Calculated properties

Compound & Case & Functional & Remark & (+2/+1) charge transition level above the a-ZrO2 VBM [eV] \\
\hline
O vacancy with added H near the amorphous ZrO2/amorphous Al2O3 interface & within non-crystalline ZrO2, 5.4 Å from interface no. 1 & HISS & one site in one model; a metastable level in HSE06; the passivant doesn't stay bonded at the defect; the same calculation in HSE06 missed its lab check & 2.72 \\